Simulation summary

r2SCAN on PBEsol geometries gives randomly placed interstitial C atoms in cobalt silicide CoSi (P2_13) (6.2 per 100 lattice sites) (remark: the interstitials may not be on their most stable site; a cell changed shape, which a film might not allow; not fully relaxed) an approximate relative contribution of cobalt to the PDOS at EF of 91 %, an approximate relative contribution of silicon to the PDOS at EF of 6 % and an approximate relative contribution of carbon to the PDOS at EF of 3 %.
r2SCAN+rVV10 gives the reaction Co* + Cl* + HI(g) → CoI* + HCl(g) at a top Co atom (originally bonded to 5 Cl) on (10-14) CoCl2 (1.49 nm² cell) (remark: not checked against measurements) a reaction energy ΔE for taking up the ligand of -0.15 eV.
r2SCAN+rVV10 predicts that CaTiO3 in its ilmenite form (stress-free, space group R-3) (remark: not checked against measurements; the ilmenite-type cell's phonons weren't tested) has a min. lattice const. of 5.272 Å, an intermediate unit-cell dimension of 5.272 Å, a max(a, b, c) of 14.932 Å, a V/Z of 59.91 Å3 and a max. displacement from ideal site of 0.08 Å.
LAK on r2SCAN geometries predicts that an O vacancy holding one H (charge 0; as H on metal; the missing O was bonded to 3 Ga; nearest metals Ga at 1.7 Å, Ga at 1.9 Å, Ga at 2.1 Å, Zn at 2.6 Å and Zn at 3.4 Å) in amorphous GaZnO_x (Ga/Zn = 1/2) (remark: not checked against measurements; a learned potential made the glass; it may ionize in a larger cell; this form is never the stable one in HSE06) has an overall ESR hyperfine broadening from In, Ga and H nuclei (standard deviation σ) of 89.4 mT, an rms EPR linewidth ΔB_rms (whole pattern, In, Ga and H hyperfine structure, top-contributing nucleus left out) of 7.8 mT and a spin PR (fraction of the ~160-atom supercell) of 0.040.
r2SCAN-D4/SMD//B3LYP-D4 predicts that Ge-Si scission by HF with HCl (aqueous, SiGe modeled as the cluster Ge(SiH3)(OH)2-SiH3) (3 further explicit waters, etchant at 1 mol/L, its parts already together, associative path) (remark: this method missed its lab check; ωB97M-V's barriers for Ge and SiGe are far above those from measured etch rates) has a Gibbs free energy of activation ΔG‡ at 25 °C for the greatest climb from the reactants or any previously reached minimum of 135.2 kJ mol⁻¹ and a log₁₀(k_TST/s⁻¹) per bond (25 °C, [preassociated etchant] = 1 M) of -10.9.
transition-state theory on RPBE//r2SCAN+rVV10 gives the reaction Ga (second layer) + Si (top layer) → Ga (top layer) + Si (second layer) (direct exchange between the top two layers; the two bonded atoms swap places directly, with no adatom or vacancy to help) on adsorbate-free Si(001)-(2×1) strained biaxially by +1.5% in the surface plane (2.44 nm² cell) (remark: not checked against measurements; a bare dimer is flat rather than buckled in some state; on this stretched face a flat dimer may be lower) a log10 of the rate constant in s⁻¹ at 400 °C of 5.0, a log10 of the rate constant in s⁻¹ at 600 °C of 7.0, a log10 of the rate constant in s⁻¹ at 800 °C of 8.2 and a log10 of the rate constant in s⁻¹ at 1000 °C of 9.0.
harmonic transition-state theory on optB88-vdW//rev-vdW-DF2 predicts that CH3CC* → CH2CC* + H* on Ru(10-11) (remark: the same calculation in rev-vdW-DF2 missed its lab check on barriers) has a log10 kf(200 °C) in s⁻¹ of 5.7, a log10 kf(300 °C) in s⁻¹ of 6.9, a log10 kf(400 °C) in s⁻¹ of 7.7 and a log10 kb (s⁻¹ per site, unit coverages) at 300 °C of 6.8.
r2SCAN+rVV10//rev-vdW-DF2 predicts that the reaction Pt(CH2CHCH2)2(g) + H2(g) → Pt(s) + 2 CH3CHCH2(g) (remark: this method missed its lab check, putting depositions too far uphill) has a ΔE_elec of reaction of -2.04 eV, a ΔrG at 200 °C, pi = 1 bar for every gas of -2.17 eV, a ΔrG at 300 °C, pi = 1 bar for every gas of -2.23 eV and a ΔrG at 400 °C, pi = 1 bar for every gas of -2.29 eV.
binary-encounter-Bethe (BEB) theory on Hartree-Fock orbitals with an ωB97M-V threshold predicts that gaseous SiF3(OSiMe3) (name: trifluoro(trimethylsiloxy)silane) (remark: not checked against measurements) has an electron-impact TICS at 100 eV of 16.7 Å², an electron-impact TICS at 200 eV of 14.1 Å², an electron-impact TICS at 500 eV of 8.66 Å² and an electron-impact TICS at 1000 eV of 5.35 Å².
HISS gives interstitial O in amorphous In-Ga-Zn oxide (In:Ga:Zn = 3:2:1) (at a site where it rests at charge 0 as a peroxide ion, with O bonded to Ga at 1.93 Å, In at 2.28 Å, and O bonded to In at 2.25 Å, Fermi level at the conduction band minimum, against ½O2) (remark: a learned potential made the glass; not checked against measurements, and a related check on crystals missed; a single hole may be bound too weakly; one site in one model; a lower form of another sort isn't counted) a formation energy in charge state -1 of 0.38 eV.
ωB97M-V//r2SCAN+rVV10 predicts that ZrCl4 adsorption on clean P4_2/mnm SnO2(110) (coverage 0.78 per nm², intact) (remark: not checked against measurements; partly dissociated, with a bond stretched by over 18%; depends on the slab's thickness; at best metastable, as a reacted form is lower in r2SCAN+rVV10) has an adsorption energy E_ads (negative = exothermic) of -3.60 eV.
rev-vdW-DF2 predicts that the iridium complex Ir(cyclo-CCHCHCHCH)(CH2CHCHCH2) adsorbed on the (211) face of Ir has a net QTAIM charge on the adsorbate of -0.28 e, a Δφ on adsorption at 1.82 nm² per adsorbate of -0.83 eV and a highest-frequency harmonic mode of the adsorbate of 3106 cm⁻¹.
ωB97M(2)//PBE0-D3(BJ) predicts that the gas-phase reaction Pb(NMe2)4 → PbH(NMe2)3 + MeN=CH2 (remark: not checked against measurements) has a reaction enthalpy change, ΔH_rxn (298 K) of 73.5 kJ mol⁻¹.
hybrid DFT (HSE06) predicts that antisite nitrogen on the silicon sublattice in beta-Si3N4 (charge +2, spin 1/2, about Cs symmetry, nucleus: N with 3 Si at 1.72 to 1.73 Å, 2.8 Å from the atom with the most spin, mean of 2 alike) has a spin-up minus spin-down p occupation in the atom's PAW sphere of 0.012 electrons.
DFT-PBEsol gives wurtzite AlN with Y on 16.7% of the cation sites ((0001) film at -1% biaxial strain, one quasi-random Al40Y8N48 cell, uniform polarization reversal through the layered hexagonal structure) (remark: the same calculation in r2SCAN+rVV10 missed its lab check; real films switch at far lower fields) a homogeneous-switching coercive field from the path's steepest slope, forward of 34.7 MV/cm and an intrinsic coercive field from the maximum slope of the switching path, backward of 34.2 MV/cm.
r2SCAN-D4//ωB97X-D3(BJ) predicts that AlCl3(PH3) → AlCl3 + PH3 (gas phase) (remark: not checked against measurements) has a bond dissociation energy (BDE) at 0 K of 0.81 eV.